crystal, space group, system, theory, remark, result, lab value
TiMo₃CN₃, No. 156, -, PET-OMAD-S (machine-learned potential), -, lowest q = 0 optical phonon frequency ν_opt (minus sign if imaginary) 119.6 cm-1, -
Si₃P₄, No. 159, -, PET-OMat-S (machine-learned potential), -, lowest q = 0 optical phonon frequency ν_opt (minus sign if imaginary) 81.31 cm-1, -
BiNbO₄, No. 65, -, PET-OMat-S (machine-learned potential), -, lowest q = 0 optical phonon frequency ν_opt (minus sign if imaginary) -205.7 cm-1, -
Pb2HgS2Te, P3m1, -, PET-OMAD-S (machine-learned potential), -, lowest q = 0 optical phonon frequency ν_opt (minus sign if imaginary) 26.10 cm-1, -
GaHO2, -, "sheet, on the lattice of AuHO2", DFT-PBE, -, lowest q = 0 optical phonon frequency ν_opt (minus sign if imaginary) 143.0 cm-1, -
Th₂BiO₂I, No. 99, -, DFT (r2SCAN), doubtful: it relaxed to a cell whose proportions differ from the given one's by over 8%, lowest q = 0 optical phonon frequency ν_opt (minus sign if imaginary) 53.13 cm-1, -
Ba₂TiNbO₆, No. 123, -, SevenNet-l3i5 (machine-learned potential), -, lowest q = 0 optical phonon frequency ν_opt (minus sign if imaginary) -85.47 cm-1, -
Cs2GeF6, Fm-3m, on the lattice of Cs2SiF6, DFT-PBEsol, -, lowest q = 0 optical phonon frequency ν_opt (minus sign if imaginary) 64.29 cm-1; ε∞ (isotropic average) 2.152; direction-averaged n(0) 1.467; Δn (ne − no) 0.000, -
ZrSeTe, -, two-dimensional crystal, DFT-PBE, -, lowest q = 0 optical phonon frequency ν_opt (minus sign if imaginary) 65.98 cm-1, -
SnSi₂Ge₃, No. 9, -, DFT-PBE, -, lowest q = 0 optical phonon frequency ν_opt (minus sign if imaginary) 58.65 cm-1, -
wurtzite BeO, P63mc, +2.4% biaxial strain in the (10-10) plane, MACE-MPA-0 (machine-learned potential), -, lowest q = 0 optical phonon frequency ν_opt (minus sign if imaginary) 299.2 cm-1, -
FeTaSe4, -, "sheet, +2.4% uniaxial strain along a shortest lattice vector", PET-MAD-S 1.6 (machine-learned potential), -, lowest q = 0 optical phonon frequency ν_opt (minus sign if imaginary) 66.59 cm-1, -
1T-SnSe2, P-3m1, "+3% biaxial strain in the (0001) plane, other dimensions held", rev-vdW-DF2, -, lowest q = 0 optical phonon frequency ν_opt (minus sign if imaginary) 116.4 cm-1, -
Ag₃AuCl₄, No. 215, -, DFT-PBE, -, lowest q = 0 optical phonon frequency ν_opt (minus sign if imaginary) -33.86 cm-1; Δn (ne − no) 0.000, -
ordered InAs₀.₅Sb₀.₅, No. 115, using the In₂PSb cell parameters, DFT (r2SCAN), -, lowest q = 0 optical phonon frequency ν_opt (minus sign if imaginary) 39.67 cm-1, -
MgGeN₂, No. 156, -, DFT (r2SCAN), -, lowest q = 0 optical phonon frequency ν_opt (minus sign if imaginary) 165.0 cm-1, -
ordered AlP₀.₂₅Sb₀.₇₅, No. 115, [001]–[110] shear strain: +1.5%, DFT-PBEsol, -, lowest q = 0 optical phonon frequency ν_opt (minus sign if imaginary) 54.13 cm-1, -
LiYAuP₂, No. 47, -, PET-OMAD-S (machine-learned potential), -, lowest q = 0 optical phonon frequency ν_opt (minus sign if imaginary) 77.06 cm-1, -
AgO₄I, No. 121, "biaxial ε∥ = +2%, (001) plane", r2SCAN+rVV10, -, lowest q = 0 optical phonon frequency ν_opt (minus sign if imaginary) 81.40 cm-1, -
CsSbP2O8, P-3, "+1.6% uniaxial strain along [0001], other dimensions held", DFT-PBEsol, -, lowest q = 0 optical phonon frequency ν_opt (minus sign if imaginary) 48.66 cm-1; ε∞ (isotropic average) 2.795; direction-averaged n(0) 1.672; Δn (ne − no) 0.002, -
GaAl4As4Bi, R3m, -, MACE-MPA-0 (machine-learned potential), -, lowest q = 0 optical phonon frequency ν_opt (minus sign if imaginary) 34.44 cm-1, -
BiRu₂AsO₆, No. 146, -, DFT-PBEsol, -, lowest q = 0 optical phonon frequency ν_opt (minus sign if imaginary) 86.96 cm-1, -
Si2GeSn, Pmm2, +2% biaxial strain in the (001) plane, DFT (LDA), -, lowest q = 0 optical phonon frequency ν_opt (minus sign if imaginary) 78.60 cm-1, -
Hf2TaC3, I4/mmm, -, DFT-PBE, -, lowest q = 0 optical phonon frequency ν_opt (minus sign if imaginary) 136.5 cm-1, -
LaB₆, No. 221, -, PET-OMat-S (machine-learned potential), -, lowest q = 0 optical phonon frequency ν_opt (minus sign if imaginary) 171.3 cm-1, -
ordered Al₀.₂₅Ga₀.₇₅Bi, No. 215, -, PET-OMAD-S (machine-learned potential), -, lowest q = 0 optical phonon frequency ν_opt (minus sign if imaginary) 26.01 cm-1, -
wurtzite BN, -, -0.8% [112̄0] uniaxial strain, DFT-PBE, -, lowest q = 0 optical phonon frequency ν_opt (minus sign if imaginary) 472.1 cm-1; ε∞ (isotropic average) 4.611, "unstrained BN (cubic, F-43m): electronic permittivity = 4.5 (300 K)"
WO3, Pm-3m, "+1% biaxial strain in the (001) plane, other dimensions held", PET-OMat-S (machine-learned potential), -, lowest q = 0 optical phonon frequency ν_opt (minus sign if imaginary) -102.2 cm-1, -
KNa₂LiO₂, No. 107, -, DFT (r2SCAN), -, lowest q = 0 optical phonon frequency ν_opt (minus sign if imaginary) 59.51 cm-1, -
ordered TaAs₀.₅P₀.₅, No. 44, +4.5% [010] uniaxial strain, DFT-PBE, -, lowest q = 0 optical phonon frequency ν_opt (minus sign if imaginary) 127.4 cm-1, -
AuBO₂, No. 166, -, MACE-MPA-0 (machine-learned potential), -, lowest q = 0 optical phonon frequency ν_opt (minus sign if imaginary) -553.9 cm-1, -
B2 RuAl, No. 221, +2.4% [001] uniaxial strain, SevenNet-l3i5 (machine-learned potential), -, lowest q = 0 optical phonon frequency ν_opt (minus sign if imaginary) 226.3 cm-1, -